When a neutral Nb-on-Ti antisite defect (Nb_Ti) (site 2 of 2) in Nb2HfTi2C5 (R3m, rhombohedral) (supercell of 40 atoms) is calculated with r2SCAN, the average outward movement of the atoms coordinating the defect site is 0.018 Å and the maximum change in position of a host atom is 0.021 Å. We ran PBEsol on a (010)-oriented BiBa2SbO6 surface (C2/m, monoclinic) (slab thickness = 9.0 Å) and found that its conduction band minimum below the vacuum level is 4.1 eV. We ran LDA on a (100)-oriented Ga2CuHf2 surface (P4/mbm, tetragonal) (slab thickness = 9.5 Å) (remark: doubtful) and found that its density of states within about 0.2 eV of the Fermi energy is 0.665 states/eV per atom. When WCs2Br6 (Fm-3m, cubic) is calculated with mBEEF, the density of states within about 0.2 eV of the Fermi energy is 1.461 states/eV per atom. When a (110)-oriented PdPt2Fe3 surface (P4/mmm, tetragonal) (slab thickness = 7.6 Å) is calculated with HSE06 (remark: doubtful), the electron work function is 4.7 eV. When In2Ba3P4 (C2/m, monoclinic) is calculated with r2SCAN, the V/N is 30 Å3/atom. We ran PBEsol+D3(BJ) on Au3AgCa2Ge2S4Se4 (P2, monoclinic) (remark: doubtful: it includes the strain energy of another functional's geometry) and found that its formation energy per atom is -0.5 eV per atom. We ran HSE06 on BiLa2Te (I41/amd, tetragonal) and found that its density of states within about 0.2 eV of the Fermi energy is 0.397 states/eV per atom. We ran LDA on a (010)-oriented Mg2Si surface (Pnma, orthorhombic) (slab thickness = 8.3 Å) (remark: doubtful: it includes the strain energy of another functional's geometry) and found that its surface energy per unit area is 0.9 J/m². When a Si dopant on a Ga site (Si_Ga) in Ga2ZrSc2 (P4/mbm, tetragonal) (1 out of 12) is calculated with HSE06, the density of states within about 0.4 eV of the Fermi energy is 0.856 states/eV per atom. When a neutral H interstitial defect (H_i) in ZnRh2Ba (R3m, rhombohedral) (supercell of 32 atoms) is calculated with PBEsol, the density of states within about 0.4 eV of the Fermi energy is 0.785 states/eV per atom. When a (10-10)-oriented Hf2ScN3 surface (P-3m1, trigonal) (slab thickness = 13.7 Å) is calculated with r2SCAN, the calculated bandgap is 0.0 eV. When a (100)-oriented tetragonal AgCsCl2 surface (slab thickness = 5.0 Å) is calculated with HSE06, the surface energy per unit area is 0.1 J/m². We ran PET-OMAD-S (machine-learned potential) on a La dopant on a Sr site (La_Sr) (18-fold site) in In2Ag9Sr3 (C2/m, monoclinic) (1 out of 6) and found that its substitutional energy is 0.1 eV. We ran r2SCAN+SOC on Au substituting for Ir in Y4RuIr (C2/c) (1 in 4) and found that its substitutional energy is 0.2 eV. We ran sX-LDA on a (100)-oriented BaSbO2Cl surface (Cmcm, orthorhombic) (slab thickness = 8.7 Å) and found that its calculated direct band gap is 2.268 eV. We ran PET-OMAD-S (machine-learned potential) on AlNaSi (P4/nmm, tetragonal) and found that its formation energy per atom is -0.1 eV per atom. We ran AM05 on La3Pt2CuIn3 (P-62m) (remark: doubtful: it includes the strain energy of another functional's geometry) and found that its formation energy per atom is -0.8 eV per atom. We ran PBEsol on a (10-10)-oriented Al2GaNi4Y surface (R-3m, rhombohedral) (slab thickness = 4.6 Å) and found that its electron work function is 4.1 eV. When Sb substituting for Ir in A15 V3Ir (Pm-3n) (1 in 8) is calculated with HSE12s, the density of states within about 0.4 eV of the Fermi energy is 0.553 states/eV per atom. When the (001) surface of Nb2VAu2 (I4/mmm) (22.8 Å film) is calculated with PBEsol, the electron work function is 4.9 eV. We ran r2SCAN on a S dopant on an O site (S_O) in double perovskite OsLiBa2O6 (16.7% S-doped) and found that its density of states within about 0.4 eV of the Fermi energy is 0.548 states/eV per atom. When a neutral O monovacancy (V_O) in BiBa7Sb2O2 (I4/mmm, tetragonal) (supercell of 24 atoms) is calculated with PBEsol, the density of states within about 0.4 eV of the Fermi energy is 0.700 states/eV per atom. When a neutral Au monovacancy (V_Au) in AuPt2Mg3 (P4/mmm, tetragonal) (pure-element reservoirs, 54-atom supercell) is calculated with r2SCAN (remark: doubtful), the E_f is 1.0 eV. We ran MS0 on W3Se2S3Te (Cm, monoclinic) (remark: doubtful: it includes the strain energy of another functional's geometry) and found that its E_mix (ref. W3Se5Te and W3S5Te, both Cm) is -0.216 meV per atom. We ran WC on a Fe dopant on a Cr site (Fe_Cr) (site 1 of 2) in CrCaF5 (C2/m, monoclinic) (1 out of 4) and found that its M_tot per cell is 2 Bohr magnetons and its highest spin magnetic moment among all atomic sites is 4.131 Bohr magnetons. When a (11-20)-oriented TlCsTe surface (P3m1, trigonal) (slab thickness = 12.4 Å) is calculated with PET-MAD-S 1.6 (machine-learned potential), the surface energy per unit area is 0.2 J/m². When rock-salt TiC (Fm-3m) is calculated with MS0, the density of states within about 0.4 eV of the Fermi energy is 0.128 states/eV per atom. We ran PBEsol on a Zr dopant on a Ta site (Zr_Ta) (next to 12 Cr, 3 Hf and 1 Ta) in AlCr8Ta2Hf (P3m1, trigonal) (1 out of 6) and found that its density of states within about 0.4 eV of the Fermi energy is 0.809 states/eV per atom. We ran HSE03+SOC on a (100)-oriented BiNi surface (Cmcm, orthorhombic) (slab thickness = 9.2 Å) and found that its calculated bandgap is 0.0 eV. In experiments on bulk BiNi (B8_1, P63/mmc), the band gap is 0 eV (a metal, no gap). When a (110)-oriented CuKH2 surface (C2/m, monoclinic) (slab thickness = 8.3 Å) is calculated with HISS, the ionization potential (IP) is 4.2 eV. When a (10-11)-oriented AlB2-type YB2 surface (slab thickness = 20.5 Å) is calculated with SG4, the density of states within about 0.2 eV of the Fermi energy is 0.328 states/eV per atom.